{"compound": "PbGd4Se3", "space_group": "R-3m", "method": "r²SCAN+rVV10", "bulk elastic modulus [GPa]": 71}
{"compound": "Be₃ScN₃", "space_group": "No. 194", "method": "r2SCAN meta-GGA", "bulk elastic modulus [GPa]": 215}
{"compound": "K₂ReO₃", "space_group": "No. 71", "method": "DFT (PBEsol)", "bulk elastic modulus [GPa]": 51}
{"compound": "Be₉C₃N₂", "space_group": "No. 119", "method": "r2SCAN meta-GGA", "bulk elastic modulus [GPa]": 203}
{"compound": "Ce₂Y₂FeCo₃Si₄", "space_group": "No. 35", "method": "r2SCAN meta-GGA", "bulk elastic modulus [GPa]": 77}
{"compound": "BaLu₄Sn₄Se", "space_group": "No. 59", "method": "r²SCAN+rVV10", "bulk elastic modulus [GPa]": 66}
{"compound": "SrTa₂N₂", "space_group": "No. 166", "method": "r2SCAN meta-GGA", "bulk elastic modulus [GPa]": 204}
{"compound": "NiAgCd₂", "space_group": "No. 225", "method": "r2SCAN meta-GGA", "bulk elastic modulus [GPa]": 107}